1. 2H-WSe2 (P63/mmc): PBE+D3(BJ) frequency of the lowest Γ-point optical mode (negative values denote imaginary frequencies) 26.56 cm-1, average high-frequency dielectric constant 13.09
2. orthorhombic TaMo (Cmmm), sheared by +1.2% between the [100] and [010] axes: LAK electronic density of states near the Fermi level (within about 0.2 eV) 0.754 states/eV per atom, Fermi velocity averaged over the Fermi surface 6.178 10⁵ m/s, energy difference ΔE with respect to the unstrained lattice 0.203 meV per atom, τ 0.346 GPa
3. trigonal Li2SrSiO4 (P3121), sheared by +3.38% between the [11-20] and [1-100] axes: PET-OMat-S+D3(BJ) (machine-learned potential) energy difference ΔE with respect to the unstrained lattice 2.338 meV per atom, τ 1.985 GPa
4. monoclinic Cd4Hg4S7Se (Pm): RPBE formation energy from the elements -0.58 eV/atom
5. orthorhombic Eu3Ni2In7 (Cmmm): PBE+U V/N 25.9 Å3/atom
6. LiNbBr3 (P63/mmc): r²SCAN V/N 33.0 Å3/atom
7. monoclinic InBN2 (Cm), ε_[010] = +1%, uniaxial: MACE-MPA-0 (machine-learned potential) energy difference ΔE with respect to the unstrained lattice 1.525 meV per atom, σ (uniaxial, tension positive) 4.108 GPa
8. trigonal Ge11Si (P3m1): r2SCAN+D3(BJ) formation energy from the elements 0.01 eV/atom
9. stannite Cu2HgGeS4 (I-42m), +2.25% biaxial strain in the (001) plane: HSE03 calculated direct gap E_g,dir 0.695 eV [measured: unstrained Cu2HgGeS4 (high-temperature orthorhombic, Pmn21): band gap = 1.6 eV]
10. trigonal HfGeSi2O8 (P3m1): BLYP average electron effective mass 0.73 m₀
11. monoclinic NbTi3O8 (C2/m): GFN1-xTB (tight binding) V/N 9.4 Å3/atom
12. rhombohedral TaNb3C4 (R-3m): r²SCAN ρ 9.394 g/cc, average distance from each atom to its closest neighbor 2.233 Å, lattice parameter a 3.164 Å, cell parameter along the c axis 31.05 Å, ⟨d_NN⟩ (C site, 6-fold coordination) 2.239 Å